When gaseous InBr3(thf) (name: tribromo(tetrahydrofuran)indium) is calculated with G0W0@ωB97X-D3(BJ)//ωB97X-D3(BJ) (remark: not checked against measurements), the IE of occupied level 8, numbered from the top with degenerate levels merged is 13.4 eV, the IE of occupied level 9, numbered from the top with degenerate levels merged is 13.7 eV, the IE of occupied level 10, numbered from the top with degenerate levels merged is 14.6 eV, the IE of occupied level 11, numbered from the top with degenerate levels merged is 15.4 eV, the IE of occupied level 12, numbered from the top with degenerate levels merged is 16.1 eV and the IE of occupied level 13, numbered from the top with degenerate levels merged is 16.2 eV. When gaseous Co(OOH)(CO)3 is calculated with PW6B95-D3(BJ)//ωB97X-D3(BJ), the energy of the singlet state with respect to the triplet state is 25.9 kJ/mol. When the aqueous cleavage of the Si-P bond of Si(OH)3-PH2 (a cluster model of phosphorus-doped silicon) by HF (3 further explicit waters, etchant at 1 mol/L, associative path) is calculated with LC-ωPBE-D3(BJ)/SMD//B3LYP-D4 (remark: this method missed its lab check; the change with temperature is unreliable), the log10 of the Eyring rate constant per bond (s⁻¹) at 80 °C and 1 M etchant is 2.2. When a free-standing (0001) film of hexagonal La2O3, space group P-3m1, 6 cation layers thick (indexed on a 3.9 × 3.9 × 6.1 Å cell, 2×2 cell, bare, doped with 2 N for O and 1 O vacancy per 53 Å² cell, dopants in the middle layers) is calculated with r²SCAN+rVV10 (remark: not checked against measurements), the average change in bond vectors upon doping, cation layer 1 counted inward from the surface, mean over both sides is 0.06 Å, the average change in bond vectors upon doping, cation layer 2 counted inward from the surface, mean over both sides is 0.14 Å and the average change in bond vectors upon doping, cation layer 3 counted inward from the surface, mean over both sides is 0.31 Å. When a C atom (in C7H9O3Ru; bonded to 3 C and Ru) of the adsorbed product of the step O-Ru(EtCp)* + O3 → O-Ru(EtCpO3)* (earlier: Ru(EtCp)(dmpd) binds at O-H and loses dmpd as Hdmpd; dmpd = 2,4-dimethylpentadienyl) on α-cristobalite SiO2(101) slab with single (Q3) silanols at a coverage of 4.9 nm⁻² (coverage 0.61 per nm²) is calculated with PBEsol ΔSCF on r²SCAN+rVV10 geometries (remark: its lab check passed, but had no case like this; the product may have lower forms), the C 1s core ionization energy (relative to the vacuum level of the surface with no adsorbate, calibrated using one experimental peak) is 290.29 eV. We ran r²SCAN+rVV10 with HSE06 band edges on interstitial K in MgZnSe2 (P-4m2) (an ordered alloy) (remark: the carriers may be the host's own; a lower state may be missing; a further charge may be stable) and found that its upper limit of the stable charge-state range is 1 e and its lowest stable charge state is 0.00 e. When the reactant complex of the gas-phase protolysis WO(OH)2Cl2 + H2O → WO(OH)3Cl + HCl (singlet) is calculated with PW6B95-D3(BJ)//ωB97X-D3(BJ) (remark: not checked against measurements), the relative enthalpy at 298 K (vs. separated reactants) is -48.1 kJ/mol. We ran r²SCAN on Mg at the Σ7(111) twist GB in fcc Cu (one solute atom per 1.16 nm²) (remark: not checked against measurements) and found that its free surface segregation energy E_seg (bulk Cu substitutional reference, most stable site on either fracture surface, exothermic negative) is -0.60 eV.